Relaxed structures from a DFT study of these cases:
- an N dangling bond (backed by three Ga) with added F near the interface of Al2O3 on GaN(0001)
- an N dangling bond (backed by three Ga) near the interface of Al2O3 on GaN(0001)

They can include metastable forms and reference structures, such as a clean host or a free molecule. Learned potentials proposed many of the starting structures, and made any amorphous part.

A periodic cell (Al52FGa75H3N75O79), relaxed in r2SCAN:
285
Lattice="11.4785 0 0 -0.4415 11.47 0 -0.3313 -0.3754 23.6772" pbc="T T T"
N 7.859 5.499 0.039
N 0.794 10.089 0.031
N 8.742 2.459 0.103
N 2.521 4.005 0.081
N 10.951 4.788 0.126
N 6.543 0.174 0.228
N 4.745 6.267 0.17
N 6.961 8.555 0.15
N 3.903 9.367 0.188
N 0.348 1.697 0.331
N 1.682 7.059 0.25
N 10.042 7.837 0.287
N 9.158 10.895 0.276
Ga 5.164 1.484 0.668
Ga 2.208 2.207 0.739
Ga 7.348 3.74 0.669
Ga 2.545 10.629 0.743
Ga 8.303 0.735 0.849
Ga 10.441 3.042 0.798
Ga 4.313 4.473 0.752
Ga 1.222 5.242 0.805
Ga 9.569 6.012 0.802
Ga 6.553 6.751 0.771
Ga 3.479 7.576 0.817
Ga 0.342 8.353 0.828
Ga 5.668 9.829 0.824
Ga 10.96 11.296 0.821
Ga 8.679 9.086 0.881
N 5.185 1.442 2.662
N 2.119 2.205 2.698
N 10.498 2.977 2.74
N 7.396 3.729 2.673
N 4.305 4.492 2.715
N 1.226 5.264 2.747
N 6.53 6.788 2.732
N 2.539 10.624 2.709
N 8.289 0.694 2.776
N 9.611 6.018 2.753
N 3.436 7.564 2.755
N 0.353 8.332 2.765
N 8.722 9.094 2.804
N 5.648 9.857 2.761
N 10.953 11.372 2.756
Ga 5.639 3.216 3.333
Ga 6.508 0.186 3.367
Ga 3.439 0.932 3.354
Ga 0.354 1.699 3.372
Ga 8.719 2.485 3.38
Ga 2.55 3.984 3.374
Ga 10.941 4.757 3.397
Ga 7.839 5.499 3.361
Ga 4.763 6.275 3.359
Ga 1.672 7.046 3.395
Ga 10.057 7.806 3.39
Ga 6.955 8.569 3.405
Ga 3.869 9.358 3.371
Ga 0.799 10.109 3.41
Ga 9.174 10.884 3.406
N 6.518 0.181 5.316
N 3.425 0.933 5.309
N 0.347 1.692 5.324
N 8.738 2.468 5.333
N 5.643 3.223 5.294
N 2.539 3.984 5.328
N 10.942 4.749 5.347
N 7.848 5.514 5.313
N 4.758 6.289 5.312
N 1.663 7.041 5.342
N 10.062 7.807 5.34
N 6.966 8.586 5.346
N 3.866 9.355 5.322
N 0.784 10.103 5.35
N 9.183 10.88 5.35
Ga 4.317 4.498 5.93
Ga 11.39 -0.087 5.997
Ga 8.286 0.679 5.968
Ga 5.188 1.446 5.952
Ga 2.105 2.199 5.979
Ga 10.507 2.962 5.985
Ga 7.405 3.737 5.957
Ga 1.224 5.26 5.994
Ga 9.608 6.023 5.969
Ga 6.53 6.794 5.951
Ga 3.432 7.565 5.952
Ga 0.343 8.318 5.991
Ga 8.744 9.089 5.978
Ga 5.634 9.868 5.96
Ga 2.546 10.626 5.979
N -0.075 -0.099 7.95
N 8.292 0.666 7.918
N 5.175 1.448 7.897
N 2.096 2.197 7.938
N 10.518 2.949 7.943
N 7.413 3.737 7.905
N 4.314 4.508 7.872
N 9.606 6.018 7.918
N 6.541 6.811 7.894
N 3.425 7.571 7.899
N 0.346 8.309 7.942
N 8.764 9.088 7.925
N 5.632 9.88 7.906
N 2.533 10.625 7.925
N 1.216 5.257 7.962
Ga 8.737 2.449 8.546
Ga 5.634 3.231 8.508
Ga 2.572 3.976 8.543
Ga 4.768 6.298 8.489
Ga 6.977 8.614 8.517
Ga 3.864 9.36 8.54
Ga 6.51 0.201 8.56
Ga 3.423 0.928 8.584
Ga 0.348 1.665 8.631
Ga 10.903 4.746 8.582
Ga 7.841 5.526 8.56
Ga 1.677 7.054 8.578
Ga 10.065 7.785 8.588
Ga 0.789 10.08 8.614
Ga 9.193 10.877 8.581
N 5.631 3.251 10.434
N 4.78 6.32 10.409
N 6.987 8.665 10.447
N 6.485 0.25 10.506
N 3.399 0.922 10.537
N 8.741 2.45 10.482
N 2.601 3.973 10.502
N 7.814 5.532 10.521
N 10.069 7.751 10.539
N 3.854 9.373 10.478
N 9.216 10.885 10.526
N 0.345 1.632 10.624
N 10.875 4.741 10.555
N 1.697 7.027 10.559
N 0.8 10.016 10.575
Ga 1.225 5.213 11.003
Ga 10.476 2.926 11.144
Ga 7.393 3.717 11.05
Ga 4.377 4.557 11.068
Ga 6.509 6.868 11.07
Ga 3.489 7.586 11.086
Ga 8.772 9.108 11.092
Ga 5.631 9.922 11.062
Ga 8.279 0.667 11.181
Ga 5.143 1.52 11.173
Ga 2.123 2.21 11.198
Ga 2.538 10.608 11.204
Ga 9.535 6.018 11.275
Ga 0.338 8.235 11.252
Ga -0.511 11.267 11.298
H 8.311 0.607 12.714
O 1.106 5.026 12.834
O 6.582 7.387 12.832
O 4.775 1.946 12.949
O 7.319 3.364 12.873
O 4.782 4.785 12.908
O 3.882 7.511 12.886
O 9.073 8.962 12.919
O 5.33 10.004 12.875
O 1.839 2.449 13.034
O 10.402 3.002 13.081
O 9.034 6.131 13.132
O -0.249 10.704 13.091
O 2.555 10.83 13.083
O 0.224 7.848 13.157
Al 5.608 3.314 13.742
Al 8.139 7.672 13.661
Al 0.521 3.585 13.79
Al 5.294 8.392 13.804
Al 8.733 2.904 13.884
Al 4.034 6.069 13.912
Al 0.842 6.377 13.934
Al 4.16 10.907 13.941
Al 10.569 9.197 14.069
Al 1.135 11.128 14.299
Al 2.867 2.392 14.501
O 8.664 1.334 14.751
O -0.282 5.233 14.828
O 2.432 6.196 14.752
O 6.964 8.627 14.847
Al 9.345 5.739 14.912
O 5.549 0.474 15.005
O 4.125 3.607 14.983
O 4.25 9.429 14.97
O 5.082 6.863 15.06
O 9.649 7.63 15.096
O 3.067 0.734 15.2
O 0.433 0.777 15.171
O 6.655 2.98 15.223
O 8.978 4.022 15.179
O 0.713 9.612 15.223
O 9.445 10.249 15.213
O 1.381 3.137 15.348
Al 10.157 0.504 15.366
Al 7.034 1.178 15.589
O 7.529 5.947 15.645
Al 7.96 9.646 15.935
Al 6.502 7.324 16.122
Al 7.462 4.226 16.282
Al 4.513 0.842 16.494
Al 2.43 6.498 16.498
Al 0.644 1.979 16.627
Al -0.154 5.085 16.635
O 7.257 11.097 16.555
Al 4.343 3.969 16.712
Al 4.076 9.167 16.659
O 10.344 1.456 16.831
O 2.601 8.218 16.838
O 0.747 6.53 16.88
Al 0.976 9.076 16.879
O 9.73 5.837 16.951
Al 9.616 7.621 17.016
O 7.966 8.275 17.074
O 6.153 1.445 17.205
O 3.819 2.371 17.261
O 5.331 8.062 17.347
O 5.92 4.531 17.357
O 3.226 5.216 17.404
O 10.763 8.912 17.427
O 0.006 3.567 17.499
O 3.985 10.759 17.459
O 8.506 3.83 17.765
Al 9.573 2.473 18.016
Al 7.153 0.372 18.076
O 1.53 1.384 18.105
O 1.553 9.844 18.457
O 8.504 1.202 18.734
Al 9.05 5.373 18.686
Al 3.284 2.316 18.942
O 9.688 7.238 18.997
Al 5.068 7.683 19.059
Al 10.267 9.314 19.109
Al 1.537 -0.035 19.194
Al 5.884 4.643 19.184
O 2.134 3.677 19.329
O 8.676 10.123 19.337
O 5.913 10.804 19.254
O -0.633 11.032 19.309
Al 0.306 3.499 19.385
O 10.695 4.98 19.42
Al 2.925 5.319 19.37
O 4.643 6.017 19.412
O 3.745 8.82 19.427
Al 4.101 10.661 19.361
O 10.569 2.214 19.501
O 1.668 6.642 19.45
O 3.414 0.613 19.594
Al 1.942 8.447 19.649
Al 9.858 0.516 19.673
O 4.796 3.281 19.659
O 7.526 5.212 19.698
Al -0.204 6.674 19.813
O 6.493 8.096 19.935
Al 7.114 9.688 19.865
O 0.111 8.508 20.075
O 1.19 11.128 21.088
O 6.718 2.107 21.343
O 0.547 3.717 21.279
O 3.049 5.133 21.3
O 3.986 10.621 21.33
O 9.229 0.614 21.367
Al 5.222 2.95 21.538
O 5.799 4.777 21.533
O 2.038 8.617 21.478
O 3.396 2.289 21.555
O 8.958 3.862 21.578
Al 7.595 5.13 21.64
O 10.768 6.326 21.552
O 7.241 9.747 21.637
Al 3.164 0.456 21.661
O 8.013 6.918 21.726
O 4.827 7.642 21.746
O 10.022 9.267 21.737
Al 0.478 9.582 21.751
Al 8.338 2.134 21.885
Al 2.225 3.646 21.865
Al 10.599 4.529 21.921
Al 6.625 8.066 21.884
Al 4.473 5.899 21.984
Al 3.66 9.002 22.007
Al 9.618 7.533 22.136
Al 8.759 10.485 22.13
F 0.039 1.323 22.533
H 6.246 -0.233 22.884
H 1.351 6.71 22.907
N 3.089 0.512 23.649
N 5.254 2.868 23.652

A periodic cell (Al52FGa75H3N75O79, charge +1, net moment 1 μB), relaxed in r2SCAN:
285
Lattice="11.4785 0 0 -0.4415 11.47 0 -0.3313 -0.3754 23.6772" pbc="T T T"
N 7.854 5.501 0.045
N 0.79 10.091 0.034
N 8.736 2.463 0.106
N 2.517 4.007 0.08
N 10.945 4.792 0.126
N 6.538 0.176 0.231
N 4.741 6.269 0.173
N 6.956 8.557 0.154
N 3.899 9.369 0.188
N 0.344 1.699 0.332
N 1.678 7.061 0.252
N 10.037 7.84 0.292
N 9.153 10.899 0.279
Ga 5.158 1.486 0.664
Ga 2.204 2.211 0.734
Ga 7.342 3.743 0.665
Ga 4.306 4.476 0.748
Ga 2.54 10.631 0.739
Ga 8.298 0.739 0.846
Ga 10.436 3.046 0.792
Ga 1.217 5.244 0.799
Ga 9.565 6.015 0.799
Ga 6.548 6.754 0.769
Ga 3.475 7.579 0.813
Ga 0.337 8.356 0.825
Ga 5.662 9.832 0.819
Ga 10.956 11.298 0.818
Ga 8.675 9.09 0.879
N 5.182 1.443 2.665
N 2.116 2.207 2.699
N 10.495 2.979 2.74
N 7.392 3.731 2.676
N 4.301 4.494 2.717
N 1.223 5.265 2.747
N 6.527 6.79 2.734
N 2.536 10.625 2.711
N 8.286 0.696 2.778
N 9.609 6.02 2.755
N 3.432 7.565 2.756
N 0.351 8.333 2.767
N 8.72 9.096 2.807
N 5.645 9.858 2.762
N 10.95 11.374 2.757
Ga 5.637 3.217 3.329
Ga 6.505 0.187 3.364
Ga 3.436 0.933 3.351
Ga 0.351 1.7 3.37
Ga 8.718 2.486 3.377
Ga 2.547 3.984 3.37
Ga 10.939 4.758 3.394
Ga 7.837 5.5 3.358
Ga 4.76 6.276 3.355
Ga 1.67 7.046 3.392
Ga 10.055 7.807 3.387
Ga 6.953 8.57 3.401
Ga 3.867 9.358 3.368
Ga 0.797 10.109 3.407
Ga 9.172 10.886 3.403
N 6.515 0.183 5.316
N 3.421 0.935 5.309
N 0.343 1.694 5.325
N 8.736 2.47 5.333
N 5.639 3.225 5.294
N 2.535 3.986 5.328
N 10.939 4.751 5.347
N 7.845 5.517 5.313
N 4.755 6.291 5.311
N 1.659 7.042 5.342
N 10.058 7.809 5.34
N 6.963 8.589 5.346
N 3.863 9.357 5.322
N 0.781 10.105 5.351
N 9.18 10.882 5.351
Ga 4.311 4.502 5.93
Ga 11.386 -0.083 5.998
Ga 8.283 0.683 5.968
Ga 5.183 1.449 5.951
Ga 2.1 2.202 5.98
Ga 10.503 2.965 5.986
Ga 7.401 3.74 5.956
Ga 1.22 5.263 5.996
Ga 9.605 6.027 5.97
Ga 6.525 6.797 5.951
Ga 3.427 7.568 5.952
Ga 0.339 8.321 5.992
Ga 8.74 9.093 5.978
Ga 5.63 9.872 5.959
Ga 2.541 10.629 5.979
N 8.292 0.667 7.918
N 5.174 1.448 7.895
N 2.095 2.197 7.938
N 10.518 2.949 7.944
N 7.413 3.737 7.904
N 4.313 4.509 7.871
N 9.605 6.019 7.918
N 6.54 6.812 7.894
N 3.423 7.571 7.899
N 0.345 8.309 7.942
N 8.764 9.088 7.925
N 5.63 9.88 7.904
N 2.53 10.626 7.925
N -0.075 -0.098 7.951
N 1.215 5.258 7.962
Ga 5.635 3.23 8.51
Ga 2.572 3.975 8.55
Ga 4.769 6.297 8.493
Ga 6.977 8.613 8.521
Ga 3.864 9.358 8.544
Ga 6.511 0.199 8.562
Ga 3.423 0.926 8.589
Ga 0.348 1.665 8.639
Ga 8.738 2.448 8.55
Ga 10.903 4.745 8.589
Ga 7.842 5.525 8.566
Ga 1.676 7.052 8.584
Ga 10.065 7.783 8.595
Ga 0.789 10.078 8.621
Ga 9.194 10.876 8.586
N 5.631 3.252 10.431
N 4.78 6.32 10.41
N 6.985 8.667 10.447
N 6.487 0.25 10.502
N 3.398 0.922 10.537
N 8.741 2.448 10.483
N 2.601 3.974 10.504
N 7.813 5.533 10.522
N 10.067 7.75 10.541
N 3.852 9.373 10.476
N 9.218 10.884 10.527
N 0.345 1.632 10.627
N 10.873 4.742 10.556
N 1.696 7.028 10.559
N 0.799 10.014 10.577
Ga 1.222 5.215 11.012
Ga 7.391 3.719 11.056
Ga 4.375 4.557 11.076
Ga 6.507 6.87 11.081
Ga 3.486 7.588 11.094
Ga 8.769 9.11 11.102
Ga 5.627 9.926 11.071
Ga 8.277 0.669 11.188
Ga 5.142 1.521 11.176
Ga 2.122 2.211 11.209
Ga 10.475 2.928 11.156
Ga 2.534 10.609 11.213
Ga 9.533 6.02 11.289
Ga 0.335 8.235 11.265
Ga -0.513 11.27 11.311
H 8.313 0.593 12.718
O 1.103 5.03 12.837
O 6.583 7.395 12.836
O 4.778 1.944 12.944
O 7.319 3.361 12.871
O 4.787 4.787 12.908
O 3.885 7.514 12.886
O 9.074 8.962 12.922
O 5.323 10.013 12.877
O 1.837 2.454 13.037
O 10.399 3.006 13.083
O 9.034 6.131 13.135
O -0.25 10.706 13.094
O 2.549 10.827 13.083
O 0.224 7.847 13.157
Al 5.607 3.312 13.748
Al 8.14 7.675 13.674
Al 0.516 3.593 13.8
Al 5.293 8.401 13.813
Al 8.729 2.908 13.893
Al 4.039 6.072 13.915
Al 0.844 6.38 13.944
Al 4.151 10.919 13.951
Al 10.567 9.198 14.083
Al 1.134 11.124 14.311
Al 2.859 2.391 14.51
O 8.664 1.333 14.747
O -0.279 5.231 14.832
O 2.438 6.195 14.751
O 6.962 8.635 14.85
Al 9.348 5.742 14.92
O 5.552 0.482 15.007
O 4.126 3.603 14.98
O 4.249 9.437 14.973
O 5.083 6.87 15.061
O 9.645 7.634 15.095
O 3.074 0.725 15.19
O 0.435 0.773 15.187
O 6.661 2.983 15.22
O 8.977 4.027 15.183
O 0.706 9.601 15.222
O 9.442 10.254 15.216
Al 10.157 0.509 15.375
O 1.38 3.135 15.35
Al 7.037 1.181 15.594
O 7.53 5.956 15.644
Al 7.957 9.653 15.941
Al 6.501 7.33 16.128
Al 7.459 4.234 16.283
Al 4.518 0.847 16.498
Al 2.437 6.508 16.495
Al 0.641 1.991 16.637
Al -0.146 5.104 16.642
O 7.258 11.106 16.561
Al 4.335 3.971 16.712
Al 4.078 9.176 16.663
O 10.338 1.482 16.828
O 2.61 8.223 16.839
O 0.745 6.568 16.851
Al 0.97 9.052 16.879
O 9.733 5.843 16.952
Al 9.609 7.626 17.024
O 7.96 8.281 17.077
O 6.154 1.454 17.208
O 3.812 2.372 17.255
O 5.913 4.537 17.351
O 3.214 5.216 17.403
O 5.33 8.068 17.351
O 10.753 8.918 17.428
O 0.028 3.589 17.505
O 3.987 10.766 17.464
O 8.5 3.839 17.767
Al 9.555 2.477 18.023
Al 7.147 0.378 18.082
O 1.532 1.393 18.112
O 1.546 9.839 18.454
O 8.498 1.204 18.741
Al 9.046 5.379 18.69
Al 3.27 2.314 18.935
O 9.681 7.239 19
Al 5.064 7.686 19.061
Al 10.266 9.325 19.108
Al 1.536 -0.037 19.191
Al 5.877 4.645 19.177
O 2.132 3.68 19.343
O 8.675 10.129 19.349
O 5.911 10.807 19.259
O -0.635 11.041 19.306
Al 0.303 3.505 19.387
O 10.687 4.984 19.431
Al 2.919 5.324 19.372
O 4.637 6.019 19.412
O 1.657 6.645 19.443
O 3.742 8.824 19.436
Al 4.099 10.664 19.366
O 10.564 2.222 19.498
O 3.409 0.614 19.598
Al 1.937 8.449 19.649
Al 9.856 0.522 19.678
O 4.792 3.282 19.655
O 7.517 5.216 19.698
Al -0.213 6.68 19.819
O 6.49 8.099 19.939
Al 7.112 9.691 19.868
O 0.104 8.514 20.079
O 1.186 11.127 21.089
O 6.71 2.104 21.349
O 0.54 3.717 21.283
O 3.04 5.141 21.303
O 3.984 10.625 21.336
O 9.229 0.62 21.373
Al 5.215 2.952 21.526
O 5.792 4.777 21.539
O 2.033 8.615 21.481
O 3.395 2.292 21.56
O 8.949 3.865 21.581
Al 7.588 5.133 21.633
O 10.764 6.331 21.559
O 7.236 9.749 21.642
Al 3.16 0.459 21.656
O 8.008 6.919 21.731
O 10.019 9.271 21.747
Al 0.473 9.583 21.749
O 4.824 7.644 21.751
Al 8.331 2.137 21.883
Al 2.221 3.648 21.856
Al 10.592 4.533 21.914
Al 6.621 8.069 21.882
Al 4.469 5.901 21.982
Al 3.655 9.003 22.002
Al 9.612 7.537 22.138
Al 8.755 10.489 22.129
F 0.04 1.321 22.536
H 6.241 -0.229 22.886
H 1.347 6.714 22.908
N 3.084 0.515 23.652
N 5.25 2.87 23.658

A periodic cell (Al52FGa75H3N75O79, charge +2), relaxed in r2SCAN:
285
Lattice="11.4785 0 0 -0.4415 11.47 0 -0.3313 -0.3754 23.6772" pbc="T T T"
N 7.85 5.502 0.049
N 0.788 10.091 0.037
N 8.731 2.465 0.109
N 2.514 4.007 0.074
N 10.94 4.793 0.122
N 6.534 0.177 0.231
N 4.739 6.269 0.174
N 6.954 8.557 0.157
N 3.896 9.369 0.186
N 0.34 1.7 0.329
N 1.675 7.062 0.251
N 10.032 7.842 0.296
N 9.149 10.902 0.279
Ga 5.152 1.487 0.66
Ga 2.201 2.212 0.728
Ga 7.337 3.745 0.664
Ga 4.3 4.477 0.743
Ga 2.537 10.631 0.734
Ga 8.293 0.741 0.843
Ga 10.433 3.048 0.786
Ga 1.213 5.244 0.791
Ga 9.562 6.018 0.796
Ga 6.544 6.756 0.767
Ga 3.471 7.58 0.809
Ga 0.334 8.357 0.823
Ga 5.657 9.833 0.815
Ga 10.953 11.299 0.815
Ga 8.671 9.094 0.876
N 5.179 1.442 2.665
N 2.114 2.205 2.697
N 10.494 2.978 2.738
N 7.391 3.73 2.678
N 4.299 4.492 2.714
N 1.222 5.264 2.743
N 6.525 6.789 2.735
N 2.535 10.623 2.71
N 8.284 0.695 2.777
N 9.608 6.019 2.755
N 3.43 7.564 2.754
N 0.35 8.331 2.767
N 8.718 9.097 2.807
N 5.643 9.857 2.76
N 10.949 11.373 2.757
Ga 3.434 0.93 3.348
Ga 5.636 3.214 3.327
Ga 6.505 0.185 3.363
Ga 0.35 1.698 3.368
Ga 8.718 2.485 3.376
Ga 2.545 3.981 3.368
Ga 10.939 4.756 3.392
Ga 7.838 5.499 3.357
Ga 4.759 6.273 3.353
Ga 1.669 7.043 3.39
Ga 10.055 7.806 3.386
Ga 6.953 8.569 3.4
Ga 3.866 9.356 3.366
Ga 0.796 10.107 3.406
Ga 9.172 10.885 3.402
N 6.515 0.182 5.316
N 3.42 0.934 5.308
N 0.343 1.693 5.325
N 8.736 2.47 5.331
N 5.639 3.224 5.292
N 2.534 3.984 5.326
N 10.938 4.75 5.346
N 7.845 5.516 5.312
N 4.755 6.29 5.309
N 1.658 7.041 5.341
N 10.058 7.808 5.34
N 6.963 8.588 5.345
N 3.862 9.356 5.321
N 0.78 10.103 5.35
N 9.18 10.882 5.351
Ga 5.181 1.449 5.949
Ga 4.309 4.502 5.929
Ga 11.385 -0.083 5.999
Ga 8.282 0.684 5.967
Ga 2.099 2.202 5.981
Ga 10.502 2.965 5.987
Ga 7.399 3.74 5.955
Ga 1.218 5.263 5.996
Ga 9.604 6.027 5.971
Ga 6.524 6.797 5.951
Ga 3.425 7.567 5.952
Ga 0.337 8.321 5.993
Ga 8.739 9.093 5.978
Ga 5.628 9.872 5.958
Ga 2.539 10.628 5.979
N 8.295 0.663 7.916
N 5.175 1.445 7.892
N 2.096 2.194 7.938
N 10.52 2.946 7.944
N 7.416 3.734 7.901
N 4.314 4.506 7.869
N 9.607 6.016 7.918
N 6.542 6.809 7.892
N 3.425 7.567 7.897
N 0.346 8.306 7.942
N 8.766 9.085 7.925
N 5.631 9.877 7.902
N 2.531 10.622 7.923
N -0.073 -0.101 7.951
N 1.216 5.255 7.961
Ga 5.638 3.226 8.509
Ga 4.771 6.293 8.495
Ga 6.98 8.609 8.524
Ga 3.866 9.354 8.545
Ga 6.514 0.196 8.56
Ga 3.426 0.922 8.591
Ga 0.351 1.661 8.644
Ga 8.741 2.445 8.552
Ga 2.575 3.972 8.552
Ga 10.906 4.742 8.593
Ga 7.845 5.522 8.568
Ga 1.679 7.048 8.586
Ga 10.067 7.779 8.599
Ga 0.79 10.074 8.626
Ga 9.197 10.872 8.589
N 5.634 3.249 10.427
N 4.784 6.316 10.409
N 6.987 8.666 10.447
N 6.492 0.247 10.498
N 3.401 0.918 10.535
N 8.746 2.443 10.482
N 2.604 3.971 10.503
N 7.815 5.53 10.521
N 10.07 7.746 10.542
N 3.854 9.37 10.474
N 9.225 10.879 10.528
N 0.348 1.629 10.627
N 10.875 4.74 10.556
N 1.699 7.025 10.558
N 0.802 10.01 10.579
Ga 1.223 5.213 11.017
Ga 7.393 3.718 11.059
Ga 4.377 4.554 11.081
Ga 6.509 6.869 11.088
Ga 3.487 7.587 11.098
Ga 8.769 9.108 11.111
Ga 5.628 9.926 11.077
Ga 8.278 0.668 11.19
Ga 5.144 1.519 11.176
Ga 2.124 2.209 11.214
Ga 10.477 2.926 11.164
Ga 2.535 10.607 11.22
Ga 9.534 6.018 11.299
Ga 0.336 8.232 11.274
Ga -0.51 11.27 11.323
H 8.323 0.569 12.72
O 1.104 5.031 12.837
O 6.589 7.397 12.838
O 4.782 1.94 12.939
O 7.322 3.351 12.867
O 4.797 4.785 12.905
O 3.894 7.515 12.884
O 9.078 8.96 12.924
O 5.322 10.02 12.877
O 1.839 2.453 13.035
O 10.401 3.007 13.084
O 9.038 6.129 13.137
O -0.247 10.706 13.099
O 2.548 10.82 13.082
O 0.226 7.843 13.155
Al 8.144 7.674 13.684
Al 5.61 3.306 13.751
Al 0.518 3.596 13.805
Al 5.298 8.409 13.819
Al 8.729 2.911 13.9
Al 4.051 6.072 13.913
Al 0.852 6.381 13.95
Al 4.148 10.928 13.956
Al 10.569 9.196 14.095
Al 1.137 11.114 14.326
Al 2.86 2.384 14.51
O 8.669 1.33 14.74
O 2.451 6.19 14.744
O -0.269 5.23 14.836
O 6.964 8.64 14.85
Al 9.355 5.742 14.927
O 5.559 0.489 15.005
O 4.13 3.596 14.975
O 4.255 9.444 14.973
O 5.087 6.874 15.063
O 9.642 7.636 15.095
O 3.085 0.714 15.18
O 0.445 0.764 15.206
O 6.67 2.985 15.215
O 8.979 4.031 15.185
O 0.703 9.582 15.221
O 9.443 10.259 15.218
O 1.387 3.13 15.346
Al 10.164 0.515 15.382
Al 7.044 1.183 15.595
O 7.536 5.963 15.647
Al 7.958 9.659 15.942
Al 6.504 7.336 16.133
Al 7.457 4.24 16.279
Al 4.525 0.85 16.499
Al 2.456 6.518 16.484
Al 0.645 2.008 16.644
Al -0.125 5.133 16.647
O 7.261 11.112 16.563
Al 4.328 3.971 16.707
Al 4.088 9.186 16.665
O 10.337 1.52 16.819
O 0.75 6.625 16.81
O 2.631 8.226 16.839
Al 0.963 9.002 16.874
O 9.746 5.848 16.955
Al 9.6 7.629 17.029
O 7.956 8.287 17.079
O 6.157 1.462 17.207
O 3.808 2.371 17.25
O 5.906 4.542 17.341
O 3.201 5.213 17.4
O 5.335 8.074 17.354
O 10.741 8.92 17.429
O 0.072 3.623 17.509
O 3.993 10.773 17.469
O 8.495 3.849 17.767
Al 9.532 2.478 18.028
Al 7.14 0.378 18.083
O 1.535 1.402 18.12
O 1.537 9.825 18.448
O 8.493 1.202 18.745
Al 9.043 5.383 18.693
Al 3.257 2.309 18.926
O 9.672 7.234 19.003
Al 5.062 7.688 19.062
Al 10.268 9.337 19.104
Al 1.538 -0.044 19.182
Al 5.872 4.646 19.164
O 5.911 10.807 19.263
O -0.635 11.05 19.299
Al 0.302 3.509 19.384
O 2.136 3.679 19.363
O 10.677 4.983 19.448
Al 2.912 5.327 19.37
O 4.631 6.02 19.409
O 1.643 6.644 19.433
O 3.74 8.824 19.446
O 8.678 10.132 19.362
Al 4.101 10.664 19.369
O 10.557 2.23 19.489
O 3.407 0.611 19.6
O 4.792 3.281 19.649
Al 1.932 8.449 19.648
Al 9.857 0.527 19.68
O 7.508 5.217 19.697
Al -0.223 6.684 19.827
O 6.487 8.1 19.942
Al 7.112 9.692 19.87
O 0.095 8.517 20.083
O 1.184 11.122 21.086
O 0.533 3.711 21.286
O 3.033 5.15 21.305
O 3.984 10.626 21.34
O 9.23 0.627 21.377
O 6.701 2.096 21.358
Al 5.208 2.952 21.508
O 5.787 4.774 21.545
O 2.026 8.609 21.482
Al 3.158 0.458 21.647
O 3.397 2.291 21.564
O 8.939 3.866 21.582
Al 7.58 5.134 21.623
O 10.762 6.336 21.568
O 7.232 9.751 21.646
O 8.003 6.918 21.736
Al 0.469 9.581 21.746
Al 2.218 3.648 21.839
O 4.823 7.642 21.756
O 10.017 9.273 21.757
Al 8.326 2.139 21.881
Al 10.585 4.535 21.901
Al 6.617 8.069 21.878
Al 4.465 5.901 21.978
Al 3.651 9.001 21.993
Al 9.607 7.541 22.138
Al 8.752 10.491 22.125
F 0.041 1.314 22.536
H 6.234 -0.227 22.885
H 1.344 6.716 22.907
N 3.081 0.514 23.652
N 5.248 2.869 23.663
